crystal  space group  system  theory  remark  result
adsorbate-free Mo(110)  -  band of the bend of CH bonded to two C and Ru (mixed with the C-C stretch of CH bonded to two C and Ru; the 3rd highest in wavenumber of 6 such; 2 modes per cell) at the reacting site after the step RuCp2 → Ru(C5H5)* + C5H5*, supercell cross-section 1.1 nm²  r2SCAN+rVV10  such values missed their lab check in r2SCAN+rVV10; the product may have lower forms  intensity-weighted centroid of the harmonic frequencies 1070 cm⁻¹
magnesium-doped Hf0.5Zr0.5O2, antipolar orthorhombic phase (Pbca), 6.25% of cation sites doped, 3.12% of oxygen sites vacant as compensation  -  epitaxially strained to the (111) plane of the polar phase at -2% biaxial strain, in its own lowest-energy orientation, single Hf15Zr15Mg2O62 SQS  r2SCAN+rVV10  -  O effective coordination number 3.5; average length of bonds to O 2.122 Å
gaseous Mn(NH2)(CO)3  -  name: amidotricarbonylmanganese  ωB97M-V//ωB97X-D3(BJ)  not checked against measurements  vertical ionization potential 8.23 eV; EA_vert 1.05 eV
polar orthorhombic (Pca21) Hf0.5Zr0.5O2 with C on 3.12% of the anion sites and compensating vacancies on 3.12% of the O sites  -  unstressed, disorder represented by a single Hf16Zr16C2O60 quasirandom cell  r2SCAN+rVV10  not checked against measurements  average ion-clamped dielectric constant ε∞ 5.15
dissociation of adsorbed SiH3CH3 into adsorbed CH3 and SiH3 on the Co/Si-terminated CoSi(100) surface bearing 2.6 acetylacetonate (acac) per nm²  -  1.56 nm² cell, acac: acetylacetonate  harmonic transition-state theory on rev-vdW-DF2  this method missed its lab check on clean surfaces' barriers; no saddle, and the path may rise further  log10 of the rate constant of the forward reaction in s⁻¹ at 200 °C -1.5; log10 of the rate constant of the forward reaction in s⁻¹ at 300 °C 0.5; log10 of the rate constant of the forward reaction in s⁻¹ at 400 °C 1.9; log10 kb (s⁻¹ per site, unit coverages) at 300 °C 8.3; log10 of the reactive sticking coefficient at 300 °C, neglecting site blocking by the layer -11.8
HfSiO4  #141  pair made of N incorporated on the O sublattice and antisite Si on the Hf sublattice, charge 0, spin 1/2, about Cs symmetry, nucleus: O with 1 Si at 1.59 Å and 1 Hf at 1.99 Å, 2.83 Å from the atom with the most spin, mean of 2 alike  HSE06  -  ¹⁷O isotropic hyperfine coupling constant -1.93 MHz; anisotropic ¹⁷O hyperfine coupling constant b (A∥ = a + 2b) -1.55 MHz; ¹⁷O nuclear quadrupole coupling e²Qq/h -3.71 MHz; nuclear quadrupole coupling asymmetry η 0.27; atomic spin population (Voronoi partitioning) 0.006 electrons; p-orbital spin population in the atom's PAW sphere 0.006 electrons
F-terminated α-Al2O3(0001) (15.3 F/nm²)  -  ligand transfer F* + Si(CH3)3(OCH3) → OCH3* + SiF(CH3)3, which hands OCH3 to a top Al atom (originally bonded to 3 O and 3 F), 1.37 nm^2 surface supercell  rev-vdW-DF2//r2SCAN+rVV10  not checked against measurements; a surface atom is also pulled from its site; the product has a lower form  reaction energy ΔE = E(separated products) − E(separated reactants) 2.19 eV; product desorption energy 1.00 eV
Al2O3 (amorphous) contacted on both sides by TaN(001)  -  O atom (bonded to 3 Al at 1.80 to 1.90 Å; 3.8 Å into the amorphous Al2O3 from the electrode's outer plane) in a stack  LAK ΔSCF on r2SCAN geometries  atoms' shifts narrowly missed their lab check; one small model of the interface; the stack has a lower, rebuilt form; the oxide's binding energies are probably too high  O 1s core-electron binding energy (CEBE) from the Fermi level, with one-line calibration to experiment 532.18 eV
single antimony adatom at the B-type step edge, with its triangular microfacet, on iridium (111)  -  -  RPBE  not checked against measurements  adatom adsorption energy at the lower step edge, referenced to the isolated atom (negative if bound) -4.489 eV
a-In–Ga–Zn–O with cation ratio In:Ga:Zn = 3:2:1  -  In atom (bonded to 6 O at 2.10 to 2.63 Å), melt-quench model no. 3, without defects  LAK on r2SCAN geometries  such values missed their lab check, which had only other elements; a learned potential made the glass  ¹¹⁵In quadrupolar coupling constant C_Q 263 MHz
rutile-based superlattice of TiO2 and ZrO2 layered parallel to the (101) plane  -  alternating 3 and 1 cation layers, stress-free, space group P21/c  PBEsol  not checked against measurements; the rutile cell can't hold a distortion that may lower it  lowest optical phonon frequency at q = 0 (48-atom cell, no non-analytic correction) 20 cm⁻¹; max. optical phonon freq. at Γ (48-atom cell, no NAC) 790 cm⁻¹
monoclinic HfO2  -  pair made of Si incorporated on the Hf sublattice and Ti incorporated on the Hf sublattice, charge +1, spin 1/2, about C1 symmetry, nucleus: O with 3 Hf at 2.07 to 2.18 Å and 1 O at 2.16 Å, 2.16 Å from the atom with the most spin  HSE06  a lower, rearranged state exists  ¹⁷O isotropic hyperfine coupling constant -75.5 MHz; anisotropic ¹⁷O hyperfine coupling constant b (A∥ = a + 2b) -77.4 MHz; ¹⁷O nuclear quadrupole coupling e²Qq/h -6.77 MHz; nuclear quadrupole coupling asymmetry η 0.05; atomic spin population (Voronoi partitioning) 0.473 electrons; spin-up minus spin-down s occupation in the atom's PAW sphere 0.012 electrons